H/Si(110) (H-capped everywhere but the reacting site), band of the bend of SiH bonded to three Si (4 modes per cell) at the reacting site before the step Cl* + H* → HCl(g) (at two bonded surface atoms (Si-Cl and Ge-H)), 1.3 nm² cell
functional: DFT (PBEsol)
remark: not checked against measurements
IR intensity per cell with the field normal to the surface: 1.6 km/mol

amorphous SiO2 with 4.1 OH per nm², tetrakis(dimethylamido)titanium adsorbed on a full inhibitor layer of bis(dimethylamino)dimethylsilane (bound by SiMe2(NMe2)2 + H* → SiC4H12N* + C2H7N; 2.1 per nm²), 1.45 nm² cell
functional: HSE06-D3(BJ)//r²SCAN+rVV10
remark: not checked against measurements; one patch of a glass that a learned potential made; the slab has a lower form
molecular adsorption energy (negative if bound): -0.77 eV

aqueous reaction of the HF2⁻ ion with Zr(OH)3-NHZr(OH)3 (a model cluster for the oxidised surface of zirconium nitride) that breaks the Zr–N bond, 3 further explicit waters, etchant at 1 mol/L, a path on which the metal first binds the new group
functional: ωB97M-V/SMD//B3LYP-D4
remark: this method missed its lab check; no saddle was found, so a constrained structure stands in for it; includes the metal's uptake of water; the metal may hold too few waters; forms with a further bridge, which can be much lower, were left out
electronic energy of the third transition state (Zr–N bond breaking) with respect to the separated reactants: -217.2 kJ/mol

isolated neutral Al–Cr atom pair, lowest electronic state found, classical scattering by the repulsive part of the potential, Al striking Cr at rest, by laboratory energy
functional: scalar-relativistic r²SCAN
remark: not checked against measurements
nuclear stopping cross section per target atom at a projectile energy of 152 eV: 208 eV Å²
nuclear stopping cross section per target atom at a projectile energy of 456 eV: 357 eV Å²
nuclear stopping cross section per target atom at a projectile energy of 1519 eV: 534 eV Å²
nuclear stopping cross section per target atom at a projectile energy of 4557 eV: 724 eV Å²

diamond-cubic germanium (space group Fd-3m), single vacancy next to a F interstitial, at the measured lattice, charge -2, spin 1/2, about C1 symmetry, nucleus: Ge with 4 Ge at 2.46 to 2.54 Å, 5.61 Å from the atom with the most spin
functional: r²SCAN on HSE06 geometries
remark: probably depends on the cell's size; sensitive to the k-mesh; the isotropic part lacks core polarization
isotropic ⁷³Ge hyperfine constant: -31.9 MHz
⁷³Ge axial hyperfine parameter b (defined by A∥ = a + 2b): -2.98 MHz

the gas-phase reaction MoCp(allyl)(CO)2 + NH3 → MoCp(NH2)(CO)2 + propene
functional: PBE0-D3(BJ)
remark: not checked against measurements; the barrier from the reactants' complex may be much higher
single-step enthalpy barrier at 298 K from separated reactants: 111.4 kJ/mol
Eyring activation entropy of one step at 298 K and 1 bar, with separated reactants as reference: -146 J/(mol K)

clean W(110), surface W atom (bonded to 10 W, and to C and Ru of the adsorbate; 0.1 Å above the adsorbate-free surface's top heavy atom) beside intact adsorbed Ru(EtCp)2, coverage 0.88 per nm²
functional: r²SCAN on r²SCAN+rVV10 geometries
remark: partly dissociated, with a bond stretched by over 18%
ground-state partial charge on W from Bader analysis: 0.25 e
net Bader charge of the core-ionized tungsten atom, core-hole charge included: -0.34 e

a free-standing (001) film of 6 cation layers cut from brookite (Pbca) TiO2, indexed on a 9.2 × 5.4 × 5.1 Å cell, bare
functional: one-shot HSE06 on r²SCAN+rVV10 orbitals and geometries
remark: not checked against measurements
surface energy per unit area (mean of both faces): 0.9 J/m^2

cubic ZrN (zirconium mononitride) (space group Fm-3m), Ru diffusing by the vacancy mechanism, on Zr's site, paired with a vacancy of Zr, rich limits set by the pure elements or spontaneous vacancies, ignoring other compounds
functional: r2SCAN meta-GGA
remark: this method missed its lab check; a lower path may be missing; diffusion in real samples may be far faster
activation energy for diffusion including vacancy formation in the zirconium-rich limit: 4.75 eV
activation energy for diffusion including vacancy formation in the nitrogen-rich limit: 2.53 eV

orthorhombic Pbcn Hf0.25Zr0.75O2, stress-free, one quasi-random Zr24Hf8O64 cell
functional: HSE06 on r²SCAN+rVV10 geometries
remark: not checked against measurements
offset of the highest occupied level from that of the polar Pca2_1 phase, aligned at the anions: -0.40 eV
ΔE_CBM vs polar Pca21 phase (anion alignment): 0.23 eV

clean AlN(10-10), surface N atom (bonded to 3 Al, and to Al of the adsorbate; level with the adsorbate-free surface's top heavy atom) beside intact adsorbed AlMe2Cl, coverage 1.08 per nm²
functional: r²SCAN on r²SCAN+rVV10 geometries
remark: at best metastable, as a reacted form is lower
ground-state partial charge on N from Bader analysis: -2.41 e
net Bader charge of the core-ionized nitrogen atom, core-hole charge included: -1.78 e

wurtzite Ga0.75Sc0.25N with In on 12.5% of the cation sites, stress-free, one quasi-random Ga30Sc12In6N48 cell
functional: r²SCAN+rVV10
N effective coordination number: 3.9
mean bond length at N sites: 1.999 Å

otherwise adsorbate-free Si(001) 2×1 surface with one P atom in the subsurface directly under the adsorption site, reaction PH2* → PH* + H* (decomposition of an adsorbed fragment; the group's H moves to a surface Si atom that is two bonds from its site, and its P atom bonds to a surface Si atom that is two bonds from its site) at the two atoms of one dimer (Si-PH2 and Si-H), 2.36 nm² cell
functional: r²SCAN+rVV10
remark: this method missed its lab check on barriers; a bare dimer is flat rather than buckled in some state
activation energy: 0.66 eV
backward reaction barrier: 0.84 eV

C atom in an interstitial site of the asymmetric 22° (10 -9 -1 7)/(5 -11 6 7) GB in hcp Ru, site ranked 74 of 101 from the most stable by a learned potential, 0.84 solute atoms per nm²
functional: r2SCAN meta-GGA
shortest carbon-ruthenium distance: 1.92 Å
Bader-analysis charge state of the carbon solute (negative = electrons gained): -0.77 e
atomic volume of the C solute (Voronoi): 9.9 Å3

h-BN-like Al0.75Sc0.25N with 2.08% La substitution on the cation sublattice, layers constrained to be planar, stress-free, one quasi-random Al35Sc12LaN48 cell
functional: r2SCAN meta-GGA
remark: the same calculation in HSE06 missed its lab check
calculated band gap E_g (counting any defect levels): 2.1 eV

InGaZnO4 (amorphous), Zn atom (bonded to 4 O; 3.57 Å from the defect) at an O vacancy holding one H (charge -1; as H on metal; the missing O was bonded to 1 In, 1 Ga and 1 Zn; nearest metals In at 1.5 Å, Ga at 1.6 Å, Ga at 2.6 Å, Ga at 3.5 Å and Ga at 3.6 Å)
functional: HSE06 on r²SCAN geometries
remark: such values missed their lab check; a learned potential made the glass; the structure isn't a minimum in HSE06; metals trap two of the electrons, and in HSE06 such forms are almost never as stable as charge +1
⁶⁷Zn NMR quadrupolar coupling parameter C_Q: 22.6 MHz

gas-phase dissociation PhCN → C7H4N (SMILES N#Cc1[c]cccc1) + H, parent molecule: benzonitrile
functional: PBE0-D3(BJ)//ωB97X-D3(BJ)
remark: not checked against measurements
bond dissociation energy D_0: 4.71 eV

the gas-phase dissociative electron attachment e⁻ + Et2S2 → CH3CH2SS + C2H5⁻, parent molecule: diethyl disulfide
functional: B2GP-PLYP-D3(BJ)//ωB97X-D3(BJ)
remark: not checked against measurements
E_th (thermochemical, 0 K): 2.71 eV

reaction TiH(N(CH3)2)2Cl* + H* → Ti(N(CH3)2)2Cl* + H2* on Al-terminated γ-TiAl(110)
functional: harmonic transition-state theory on RPBE//rev-vdW-DF2
remark: the saddle is only one stage's, and another may be higher; DFT didn't follow the whole path
log10 of the forward reaction rate per site in s⁻¹ at unit coverages and 200 °C: -1.9
log10 of the forward reaction rate per site in s⁻¹ at unit coverages and 300 °C: 0.5
log10 of the forward reaction rate per site in s⁻¹ at unit coverages and 400 °C: 2.3
log10 of the reverse rate constant in s⁻¹ at 300 °C, per site at unit coverages: 2.8

amorphous HfO2 with 6.7 OH per nm², reaction O-H* + HfCp(NMe2)3 → O-Hf(C5H5)(NMe2)2* + HNMe2 (HfCp(NMe2)3 = (cyclopentadienyl)tris(dimethylamido)hafnium) at a full inhibitor layer of iodoethane (bound by EtI → C2H5* + I*; 1.7 per nm²), less one molecule per cell,, 1.19 nm² cell, gas at 10 Pa
functional: transition-state theory on rev-vdW-DF2//r²SCAN+rVV10
remark: not checked against measurements; one patch of a glass that a learned potential made; with estimated vibrations
Arrhenius parameter E_a for the rate constant from the adsorbed state at 250 °C: 0.43 eV
log10 of the surface reaction rate constant relative to the adsorbed state, k in s⁻¹, T = 250 °C: 7.7
log10 γ (γ = reaction probability per collision) at 250 °C: -4.4

H-terminated Si(001)-(2×1) with one subsurface Ge atom directly below the reaction site, reaction Ge2H6(g) + H* → GeH3* + GeH4(g) (exchange with a surface group; the molecule's Ge atom gives one of its own H atoms to the leaving group, and takes the surface's) at a surface Si atom, 2.36 nm² cell
functional: ωB97M-V//r²SCAN+rVV10
remark: not checked against measurements; the saddle covers only part of the step
energy barrier measured from the adsorbed state: 1.79 eV
apparent activation energy (TS relative to the separated reactants): 1.29 eV
reverse barrier from the adsorbed products: 1.63 eV
overall energy barrier including desorption (largest rise from any state to a later one): 1.79 eV

Me2NNH2 adsorbed on bare Cu(111), coverage 1.14 per nm², intact
functional: r²SCAN+rVV10
d_min(N_ads-Cu_surf): 2.13 Å
largest N-N bond length change upon adsorption: 0.036 Å
largest adsorption-induced change in C-N bond length: 0.016 Å

TiO2:Ga,Ta (rutile, 3 Ga_Ti + 3 Ta_Ti in 8 f.u.), one quasi-random cell, stress-free, space group Imm2, the ideal rutile cell's axes a ≤ b, single domain at 0 K and fixed strain
functional: r²SCAN+rVV10 with PBEsol's Born charges and ε∞
remark: this method missed its lab check; undoped rutile TiO2 comes out much too soft
secant permittivity along b between ±1 MV/cm: 52.4
field-induced polarization along b at 1 MV/cm: 4.55 μC cm⁻²
volumetric capacitive energy density at 1 MV cm⁻¹ along b: 2.24 J/cm³

orthorhombic Al6Fe (space group Cmcm), r2SCAN structure, axes b < a < c
functional: r2SCAN meta-GGA
ballistic-limit conductance per cross-sectional area, current crossing the (111) plane: 0.345 ×10¹⁵ S/m²